DFT results

PBEsol run on Pb3 V1 (space group #223) (remark: doubtful) finished: largest local spin magnetic moment μ_spin = 2.669 μ_B
r²SCAN run on B6 Ce1 (space group #221) finished: largest local spin magnetic moment μ_spin = 0.776 μ_B [experiment: ordered moment 0.7 μB (CaB6 type, for Ce, 1.3 K)]
PBEsol run on Mn1 S2 Zn1 (space group #160) (remark: not the ground state) finished: largest local spin magnetic moment μ_spin = 4.255 μ_B
PBE+U run on Cu1 F7 Pb1 V1 (space group #5) finished: largest local spin magnetic moment μ_spin = 1.910 μ_B
PBE+U run on Fe1 Ni1 O6 Ti2 (space group #146) finished: largest local spin magnetic moment μ_spin = 3.730 μ_B
r²SCAN run on Ag1 Cr1 Ge2 O6 (space group #15) finished: largest local spin magnetic moment μ_spin = 2.880 μ_B
HSE06 run on VO2 (space group Pnma) finished: largest local spin magnetic moment μ_spin = 1.065 μ_B
PBE+U run on Cr1 Cs1 O3 Tl1 (space group #63) finished: largest local spin magnetic moment μ_spin = 2.050 μ_B
PBE run on Al1 Bi2 Fe1 O6 (space group #146), biaxially strained by +2.4% in the (11-20) plane, cell otherwise fixed finished: largest local spin magnetic moment μ_spin = 3.919 μ_B, energy difference ΔE with respect to the unstrained lattice = 8.142 meV atom⁻¹, average in-plane stress (tensile positive) = 4.439 GPa
PBE run on Mn1 O8 Pt3 (space group #12), (001) in-plane biaxial strain of -1.5% finished: largest local spin magnetic moment μ_spin = 2.646 μ_B, energy difference ΔE with respect to the unstrained lattice = 4.063 meV atom⁻¹, average in-plane stress (tensile positive) = -3.941 GPa
PBE run on Fe3Pd5Ag2 (space group C2/m) finished: largest local spin magnetic moment μ_spin = 3.260 μ_B
HSEsol run on Co1 Pb2 S4 Zn1 (space group #123) finished: largest local spin magnetic moment μ_spin = 1.058 μ_B